Calculated properties

Crystal, System, Functional, Remark, Result
elementary step cyclo[CH(O)CHCHCHCH]* + O* -> cyclo[CCHCH(O)CHCH]* + OH* on the W(110) surface, -, RPBE//rev-vdW-DF2, not checked against measurements, reaction energy with each species adsorbed separately 1.12 eV
otherwise H-terminated Si(001)-(2×1), "reaction Cl* + H* → HCl(g) (recombinative desorption) with one atom from each of two neighbouring top atoms that aren't dimerised (SiH-Cl and SiH-H), 2.36 nm² slab cell", ωB97M-V//r2SCAN+rVV10, not checked against measurements, ΔE_rxn (separated products) 1.02 eV; reaction energy with products still adsorbed 0.87 eV; energy required to desorb the gaseous product 0.15 eV
a-Al₂O₃ (7.2 OH/nm²), "reaction O-H* + HfCl4 → O-HfCl3* + HCl, lateral cell area: 1.11 nm²", HSE06-D3(BJ)//r2SCAN+rVV10, not checked against measurements; one patch of a glass that a learned potential made; other bonds change too; the slab has a lower form, "ΔE_r for forming the adsorbed products from the non-interacting reactants -1.91 eV; ΔE, separated reactants → separated products -1.62 eV; energy of desorption of the volatile product 0.29 eV"
Al(Me-amd)Cl* + Cl* formation from Al(Me-amd)Cl₂* on the Al/Ir-terminated (110) facet of IrAl, "Me-amd: N,N'-dimethylacetamidinate", RPBE//rev-vdW-DF2, this method puts whole depositions too far uphill, reaction energy with each species adsorbed separately 0.10 eV
"transfer of the cyclic CCHCHCHCH ligand from adsorbed Ni(cyclo[CCHCHCHCH])(NO) to the Ni(111) surface, giving Ni(NO)* and cyclo[CCHCHCHCH]*", -, rev-vdW-DF2, this method puts whole depositions too far uphill; a ligand is bound by another atom than usual, reaction energy with each species adsorbed separately 1.14 eV
reaction Al(hfac)* → Al* + hfac* on Ru(0001), hfac: hexafluoroacetylacetonate, rev-vdW-DF2, this method puts whole depositions too far uphill, reaction energy with each species adsorbed separately 1.08 eV
the reaction HCN* → CN* + H* on Si-terminated C49-TiSi2(021) (axes a < c < b), -, rev-vdW-DF2, not checked against measurements, reaction energy with each species adsorbed separately 0.36 eV
reaction SiH2Cl2* → SiH2Cl* + Cl* on Ni/Si-terminated NiSi(111) precovered with 1.9 acac per nm², "1.54 nm² cell, acac: acetylacetonate", rev-vdW-DF2, not checked against measurements, reaction energy with each species adsorbed separately -1.00 eV